DFT results

compound  space group  method  remark  result
Si₄VW  No. 141  DFT (PBE)  doubtful: it includes the strain energy of another functional's geometry  heat of formation -0.35 eV atom⁻¹
GePbS₃Se  No. 1  DFT (PBEsol)  doubtful  orientationally averaged effective hole mass (harmonic average) 0.556 m0